At the HSE06 level, the point defect Si_i in beta-Si3N4 (charge +3, spin 1/2, about Cs symmetry, nucleus: N with 3 Si at 1.74 to 1.76 Å, 1.74 Å from the atom with the most spin) shows a smallest-magnitude principal value of the ¹⁴N hyperfine tensor of 2.19 MHz, an intermediate-magnitude principal value of the ¹⁴N hyperfine tensor of 2.42 MHz, a ¹⁴N HFC tensor principal value of greatest magnitude of 27.1 MHz and a core-polarization correction to the ¹⁴N Fermi-contact hyperfine coupling of -8.13 MHz. According to r2SCAN on HSE06 geometries, the point defect Y_Si in diamond cubic Si (charge 0, spin 1/2, about C1 symmetry, nucleus: Si with 3 Si at 2.32 to 2.35 Å and 1 Y at 2.80 Å, part of the defect and with the most spin) (remark: sensitive to the k-mesh; rough, as it's sensitive to the k-mesh; the isotropic part lacks core polarization) has a ²⁹Si a_iso of -284 MHz and an anisotropic part b of the silicon-29 hyperfine interaction (where A∥ = a + 2b) of -36.0 MHz. According to rev-vdW-DF2, NH3(a) + Cl(a) → NH2(a) + HCl(a) on tetragonal MoSi2(112) (Si-terminated) (remark: not checked against measurements) has an energy change of the surface reaction, each species adsorbed on its own of 1.17 eV. According to rev-vdW-DF2, adsorbed CH3CH(CH3)O on Mo(110) (remark: this method missed its lab check) has a formation energy taking CH4(g), H2O(g) and H2(g) as reference states of 0.23 eV. According to r2SCAN ΔSCF on r2SCAN+rVV10 geometries, a surface Zn atom (bonded to 3 O, and to F of the adsorbate; 1.5 Å below the adsorbate-free surface's top heavy atom) beside intact adsorbed MoF6 on bare amorphous InGaZnO4 substrate (coverage 0.86 × 10¹⁴ cm⁻²) (remark: its lab check passed, but had no case like this; one small patch, and a learned potential made the glass; partly dissociated, with a bond stretched by over 18%; its calibration, in a metal, may not carry over; a bond of the surface opens) has an E_B(Zn 2p3/2) (adsorbate-free surface E_vac = 0, calibrated to one experimental line) of 1027.58 eV. According to HSE06, hydrogen interstitial defect in amorphous In-Ga-Zn oxide of metal composition In:Ga:Zn = 2:1:3 (mean over 3 sites with 1 Ga + 1 Zn around the site, Fermi level at the conduction band minimum, against ½H2) (remark: a learned potential made the glass; not checked against measurements) has an E_f (q = -1, hydride only at q = -1) of 1.11 eV. At the rev-vdW-DF2//r2SCAN+rVV10 level, Mg(EtCp)2 adsorbed on α-cristobalite SiO2(101) with 4.9 single silanols per nm² (coverage 0.61 per nm², intact) (remark: the same calculation in r2SCAN+rVV10 missed its lab check) shows an adsorbate binding energy E_b (more negative = stronger binding) of -0.80 eV. According to rev-vdW-DF2 on r2SCAN+rVV10 geometries, Ag single atom + V_S(top) + V_S(bottom), nearest pair, in free-standing 1T-PtS2 monolayer (remark: not checked against measurements; the empty opening is metastable) has an activation energy for penetration of the sheet from the site where it lands of 1.78 eV. At the B3LYP-D4/C-PCM level, the intermediate in the aqueous cleavage of the B-O bond of B(OH)2-OSi(OH)3 (a cluster model of borosilicate glass) by OH⁻ (3 further explicit waters, etchant at 1 mol/L, associative path; at this point: adduct) shows a B–O_LG distance (LG: leaving group) of 1.471 Å. According to r²SCAN, the Ni-O pair (Ni on Cu's site and interstitial O) in Cu [Fm-3m] (108-site supercell, 4.03 Å apart, sharing 1 host neighbour, O beside 6 Cu) has a relaxation volume change ΔV_rel on pairing of -0.2 Å³, a largest shift in position of any host atom of 0.19 Å, a net Bader charge of nickel of -0.06 e, a nearest Ni–Cu separation of 2.43 Å, a Ni off-site displacement of 0.05 Å and a net Bader charge of oxygen of -1.14 e. At the scalar-relativistic Hartree-Fock level, the isolated neutral Nb–Nb diatomic system (zero of energy at infinitely separated atoms, lowest electronic state obtained) (remark: not checked against measurements) shows an interaction energy at a separation of 0.3 Å of 10184.6 eV, an interaction energy at a separation of 0.35 Å of 6881.3 eV, an interaction energy at a separation of 0.4 Å of 4910.3 eV, an interaction energy at a separation of 0.45 Å of 3456.2 eV, an interaction energy at a separation of 0.5 Å of 2475.0 eV and an interaction energy at a separation of 0.6 Å of 1380.9 eV. At the r2SCAN ΔSCF on HSE06 geometries level, a Zn atom (bonded to 4 O at 1.93 to 2.07 Å; 6.7 Å into the amorphous InGa3Zn2O8 from the interface) in a stack of amorphous HfO2 film on amorphous InGa3Zn2O8 (remark: atoms' shifts narrowly missed their lab check; one small model of the interface) shows a ΔBE(Zn 2p) vs. the amorphous InGa3Zn2O8 interior mean of 0.03 eV.